* a single Al adatom at an A step (with a square microfacet) of Zn(0001): transition-state theory on r2SCAN+rVV10 (remark: this method missed its lab check on barriers; the search for paths was incomplete; the adatom is metastable, as it's lower once it enters or rearranges the surface; a saddle lies slightly off the traced path) single-path rate of adatom descent at the step via the hopping mechanism at 25 °C 9.9e+09 s⁻¹, single-path rate of adatom descent at the step via the hopping mechanism at 100 °C 2.9e+10 s⁻¹, single-path rate of adatom descent at the step via the hopping mechanism at 250 °C 9.7e+10 s⁻¹